cubic CdMgGa4O8 in F-43m, cubic (under biaxial strain of -2% in the (001) plane) was studied in SevenNet-0 (machine-learned potential), where its total energy per atom referenced to zero strain equals 4.286 meV/atom and its average in-plane stress (tensile positive) equals -3.059 GPa.
Within PET-OMat-S (machine-learned potential), orthorhombic HfTi3N4 in Cmmm, orthorhombic (under biaxial strain of +1% in the (100) plane) is found to have a total energy per atom referenced to zero strain of 3.068 meV/atom and an average in-plane stress (tensile positive) of 4.768 GPa.
rhombohedral YAlO3 (yttrium monoaluminate) in R-3c, rhombohedral (under biaxial strain of +2.25% in the (0001) plane) was studied in r2SCAN, where its total energy per atom referenced to zero strain equals 15.52 meV/atom and its average in-plane stress (tensile positive) equals 10.94 GPa.
monoclinic In2GaAlO6 in Cm, monoclinic (under biaxial strain of -2% in the (001) plane) was studied in PBEsol, where its total energy per atom referenced to zero strain equals 7.128 meV/atom and its average in-plane stress (tensile positive) equals -4.579 GPa.
An ultrathin sheet of MoO3 (molybdic oxide) (ε_biax = -1.5% in plane) was studied in PET-OMAD-S (machine-learned potential), where its total energy per atom referenced to zero strain equals 4.080 meV/atom and its mean in-plane 2D stress (positive = tensile) equals -2.582 N/m.
monoclinic GeSn5N8 in Pm, monoclinic (under biaxial strain of +2% in the (001) plane) was studied in MACE-MPA-0 (machine-learned potential), where its total energy per atom referenced to zero strain equals 7.111 meV/atom and its average in-plane stress (tensile positive) equals 3.492 GPa.
Within CHGNet 0.3.0 (machine-learned potential), NiCu in C2/m (-2.4% uniaxial strain along [010]) is found to have a total energy per atom referenced to zero strain of 3.368 meV/atom and a uniaxial stress (tension positive) of -4.032 GPa.
Within EAM (force field), orthorhombic Co3Ni3Cu2 in Pmm2, orthorhombic (under biaxial strain of +1% in the (100) plane) is found to have a total energy per atom referenced to zero strain of 2.136 meV/atom and an average in-plane stress (tensile positive) of 2.954 GPa.
tetragonal Zn2SSe in P-4m2, tetragonal (under biaxial strain of +2.25% in the (001) plane) was studied in r2SCAN, where its total energy per atom referenced to zero strain equals 4.800 meV/atom and its average in-plane stress (tensile positive) equals 1.696 GPa.
orthorhombic La2TiO5 in Pnma, orthorhombic (under biaxial strain of +2% in the (010) plane) was studied in r2SCAN, where its total energy per atom referenced to zero strain equals 6.403 meV/atom and its average in-plane stress (tensile positive) equals 3.484 GPa.
tetragonal Cu2InGaSe4 in I-4, tetragonal (sheared by +4.5% between the [001] and [100] axes) was studied in HSE06 (remark: doubtful: it includes the strain energy of another functional's geometry), where its total energy per atom referenced to zero strain equals 5.583 meV/atom.
tetragonal Ti3TaNb4Ru8 in P4mm, tetragonal (under biaxial strain of -0.5% in the (100) plane) was studied in PBE (remark: doubtful), where its total energy per atom referenced to zero strain equals 1.186 meV/atom.